rev-vdW-DF2 run on NH₂NH adsorbate on Rh(211) precovered with acetylacetonate (acac) at an areal density of 1.7 nm⁻², 1.78 nm² cell, acac: acetylacetonate finished: minimum bond length from adsorbed-species nitrogen to surface rhodium = 2.09 Å, intra-adsorbate N–H bond length = 1.03 Å, d_N–N of the adsorbed species = 1.45 Å